Calculated properties

compound  space group  system  measured  theory  remark  result
Tl2IrF6  No. 139  -  -  DFT (r2SCAN)  -  calculated band gap including spin-orbit coupling 0.72 eV
PbHo2S4  No. 62  -  -  hybrid DFT (HSE06)  4f levels left out  calculated band gap including spin-orbit coupling 2.71 eV; calculated lowest direct bandgap including spin-orbit interaction 2.94 eV
Li3HoBi2S6  No. 12  -  -  hybrid DFT (HSE06)  4f levels left out  calculated band gap including spin-orbit coupling 1.95 eV; calculated lowest direct bandgap including spin-orbit interaction 2.31 eV
Sr2SnIrO6  No. 14  -  -  DFT (r2SCAN)  -  calculated band gap including spin-orbit coupling 0.36 eV
Na3TbBi2Se6  No. 12  -  -  hybrid DFT (HSE06)  4f levels left out  calculated band gap including spin-orbit coupling 1.78 eV; calculated lowest direct bandgap including spin-orbit interaction 2.05 eV
CaIrTeO6  No. 163  -  -  DFT (r2SCAN)  -  calculated band gap including spin-orbit coupling 0.38 eV
RbPbTmBr6  P312  -  -  hybrid DFT (HSE06)  4f levels left out  calculated band gap including spin-orbit coupling 3.95 eV; calculated lowest direct bandgap including spin-orbit interaction 3.95 eV
ordered CuGa0.75Al0.25Se2  No. 1  -  -  GW (G0W0@r2SCAN)  -  calculated band gap including spin-orbit coupling 1.57 eV
Pb2SmAl3O8  No. 224  -  -  hybrid DFT (HSE06)  4f levels left out  calculated band gap including spin-orbit coupling 3.55 eV; calculated lowest direct bandgap including spin-orbit interaction 3.85 eV
Sr2PbO4-type Cd2SnO4  -  -  -  GW (G0W0@r2SCAN)  -  calculated band gap including spin-orbit coupling 2.27 eV
YbFeF6  R-3  -  -  r2SCAN+U  -  calculated band gap including spin-orbit coupling 0.79 eV
SrTeSe2  No. 1  -  -  hybrid DFT (HSE06)  -  calculated band gap including spin-orbit coupling 0.81 eV
double perovskite La2NiIrO6  -  -  -  DFT (r2SCAN)  -  calculated band gap including spin-orbit coupling 0.33 eV
Rb3La3PuO8  R-3m  -  -  DFT (r2SCAN)  -  calculated band gap including spin-orbit coupling 1.03 eV
SrIrTeO6  P312  -  -  DFT (r2SCAN)  -  calculated band gap including spin-orbit coupling 0.42 eV
Sr0.75Ba2.25GeO  No. 62  random mixed crystal  -  hybrid DFT (HSE06)  -  calculated band gap including spin-orbit coupling 0.56 eV; calculated bandgap bowing coefficient b 0.24 eV
Li3TbBi2S6  No. 12  -  -  hybrid DFT (HSE06)  4f levels left out  calculated band gap including spin-orbit coupling 1.98 eV; calculated lowest direct bandgap including spin-orbit interaction 2.34 eV
Rb4AcU3Te8  No. 166  -  -  r2SCAN+rVV10  -  calculated band gap including spin-orbit coupling 0.18 eV
K2Er2NpSe6  No. 12  -  -  r2SCAN+rVV10  4f levels left out  calculated band gap including spin-orbit coupling 1.29 eV
Pb2HoAl3O8  No. 224  -  -  hybrid DFT (HSE06)  4f levels left out  calculated band gap including spin-orbit coupling 3.56 eV; calculated lowest direct bandgap including spin-orbit interaction 3.89 eV
Tl3NdBi2S6  C2/m  -  -  hybrid DFT (HSE06)  4f levels left out  calculated band gap including spin-orbit coupling 1.22 eV; calculated lowest direct bandgap including spin-orbit interaction 1.56 eV
Na3YNp2S6  No. 12  -  -  DFT (r2SCAN)  -  calculated band gap including spin-orbit coupling 0.48 eV
PtSiSb  Pbca  -  -  GW (G0W0@HSE06)  -  calculated band gap including spin-orbit coupling 0.34 eV
K3HoBi2Se6  C2/m  -  -  hybrid DFT (HSE06)  4f levels left out  calculated band gap including spin-orbit coupling 1.89 eV; calculated lowest direct bandgap including spin-orbit interaction 1.97 eV
Rb2TlHoF6  I4/m  -  -  hybrid DFT (HSE06)  4f levels left out  calculated band gap including spin-orbit coupling 5.86 eV; calculated lowest direct bandgap including spin-orbit interaction 5.88 eV
Na3Pm2BiTe6  No. 12  -  -  hybrid DFT (HSE06)  4f levels left out  calculated band gap including spin-orbit coupling 1.80 eV; calculated lowest direct bandgap including spin-orbit interaction 1.84 eV
Rb2IrF6  No. 164  -  -  DFT (r2SCAN)  -  calculated band gap including spin-orbit coupling 0.79 eV
Na3ScNp2S6  No. 12  -  -  DFT (r2SCAN)  -  calculated band gap including spin-orbit coupling 0.34 eV
PtSe2  R-3m  -  PtSe2 (1T, P-3m1): band gap = 0.62 eV (film, bilayer, scanning tunneling spectroscopy)  GW (G0W0@HSE06)  -  calculated band gap including spin-orbit coupling 0.53 eV
Ti2Ni2IrPtGa2  No. 6  -  -  DFT (r2SCAN)  -  calculated band gap including spin-orbit coupling 0.00 eV
Na2HoBiS4  No. 10  -  -  DFT (r2SCAN)  4f levels left out  calculated band gap including spin-orbit coupling 1.92 eV; calculated lowest direct bandgap including spin-orbit interaction 2.03 eV
CdSnP1.5As0.5  No. 122  random mixed crystal  -  hybrid DFT (HSE06)  -  calculated band gap including spin-orbit coupling 0.94 eV